Compound, Symmetry, Theory, Remark, top zone-centre optical mode [1/cm]
CoAg, P-6m2, GGA-PBEsol, without LO-TO splitting, 228